Calculated properties

Task: estimate the GGA-PBEsol result for cubic PbSi7C8 (No. 216).
Answer: reciprocal of the direction-averaged inverse hole effective mass 0.728 mₑ, VRH shear modulus G 153.5 GPa, isotropic Young's modulus in the Voigt–Reuss–Hill (VRH) scheme 367.1 GPa, elastic stiffness coefficient c11 344.7 GPa and elastic stiffness coefficient c12 128.9 GPa

Q: What does SG4 give for Ag2SnF6 (P-31m) (remark: doubtful)?
A: The reciprocal of the direction-averaged inverse hole effective mass is 2.717 mₑ.

Q: What does LDA give for monoclinic InGa3P2Sb2 (No. 5)?
A: The reciprocal of the direction-averaged inverse hole effective mass is 0.087 mₑ and the ΔE_mix vs. I-42d In2PSb and I-42d Ga2PSb is 9.907 meV atom⁻¹.

Q: What does GGA-PBEsol give for hexagonal Ba3InN3 (No. 176) (remark: doubtful: the gap is so narrow that the bands may be inverted)?
A: The reciprocal of the direction-averaged inverse hole effective mass is 0.959 mₑ.

Q: What does GGA-PBEsol give for orthorhombic Cs2Li4AsSb (No. 25) (remark: doubtful)?
A: The reciprocal of the direction-averaged inverse hole effective mass is 0.366 mₑ.

Task: estimate the LMBJ result for Cd2Al2SiGeN6 (P1).
Answer: reciprocal of the direction-averaged inverse hole effective mass 1.657 mₑ

Task: estimate the rMGGAC result for tetragonal Rb2SeCl4IBr (No. 107).
Answer: reciprocal of the direction-averaged inverse hole effective mass 1.378 mₑ

Q: What does rMGGAC give for orthorhombic Na2H4O2BrI (No. 25) (remark: doubtful)?
A: The reciprocal of the direction-averaged inverse hole effective mass is 1.146 mₑ.

Task: estimate the WC result for monoclinic LaLuTa2O8 (No. 5).
Answer: reciprocal of the direction-averaged inverse hole effective mass 1.911 mₑ

Q: What does r²SCAN give for CdHgZn2Te4 (P-42m)?
A: The reciprocal of the direction-averaged inverse hole effective mass is 0.162 mₑ.

Q: What does r2SCAN+SOC give for orthorhombic Y2ScAlN4 (No. 47)?
A: The reciprocal of the direction-averaged inverse hole effective mass is 0.358 mₑ.

Q: What does LMBJ give for trigonal NaSnAs (No. 156)?
A: The reciprocal of the direction-averaged inverse hole effective mass is 0.487 mₑ.